DFT results

Within transition-state theory on rev-vdW-DF2//r²SCAN+rVV10 (no better than guessing on published processes), the initial uptake of BCl3 with no inhibitor on bare Si0.5Ge0.5(100), with buckled dimers (p(2×2)) versus amorphous SiO2 with 4.1 OH per nm² (gas-phase precursor at a pressure of 10 Pa) (remark: this method missed its lab check on sticking probabilities; first steps on ideal surfaces, not a film's selectivity; one patch of a glass that a learned potential made; the limits are for a further step that takes 1 s or no time; the slab has a lower form; this approach missed its lab check on selectivity; uptake on bare SiGe may be too high) is found to have a common logarithm of the uptake rate on the bare SiGe surface normalized to that on SiO2 (lower limit, 400 °C) of -3.3, a common logarithm of the uptake rate on the bare SiGe surface normalized to that on SiO2 (lower limit, 500 °C) of -4.4, a common logarithm of the uptake rate on the bare SiGe surface normalized to that on SiO2 (lower limit, 600 °C) of -5.2, an upper bound on the difference in log10 uptake rate at 400 °C (bare SiGe minus SiO2) of 1.3, an upper bound on the difference in log10 uptake rate at 500 °C (bare SiGe minus SiO2) of 1.7 and an upper bound on the difference in log10 uptake rate at 600 °C (bare SiGe minus SiO2) of 1.9.